Computed values

Within r²SCAN+rVV10, SnSeS [I212121] (remark: doubtful: it relaxed to a cell whose proportions differ from the given one's by over 8%) is found to have a mixing enthalpy with respect to I-42d SnSe2 and I-42d SnS2 of 2.826 meV atom⁻¹.